Calculations on the Ge wet-etch step modeled by Ge-Ge cleavage of the GeH2(GeH3)-GeH3 cluster with H3PO4 in water (3 extra explicit H2O, [etchant] = 1 M, direct route, no adduct) with ωB97M-V/SMD//B3LYP-D4 (remark: this method missed its lab check) yield a G_rel of the reactant complex (RC) at 25 °C, with the infinitely separated reactants set to zero of 29.9 kJ mol⁻¹, a first-step activation free energy measured from the separated reactants (Ge–O formation with Ge–Ge scission and H transfer, 25 °C) of 169.1 kJ mol⁻¹, a Gibbs free energy of the intermediate (bond cleaved, new group on the central atom) relative to the separated reactants at 25 °C of 160.0 kJ mol⁻¹ and a Gibbs free energy of the product complex relative to the separated reactants at 25 °C of 28.2 kJ mol⁻¹.
With ωB97M-V/SMD//B3LYP-D4, we obtain for the reaction of the F⁻ anion with the silicon nitride model compound SiF3-NHSiH3 to break the Si–N bond under aqueous conditions (no further explicit waters, etchant at 1 mol/L, associative path) (remark: this method missed its lab check; with so few waters the separated reactants lie too high, so the etchant seems too reactive) a G_rel of the reactant complex (RC) at 25 °C, with the infinitely separated reactants set to zero of -21.7 kJ mol⁻¹, a relative Gibbs energy of TS1 (Si-F formation, 25 °C, separated reactants taken as zero) of -9.2 kJ mol⁻¹, a free energy ΔG of the reaction intermediate referenced to infinitely separated reactants (adduct, 25 °C) of -115.1 kJ mol⁻¹ and a Gibbs free energy of the product complex relative to the separated reactants at 25 °C of 103.6 kJ mol⁻¹.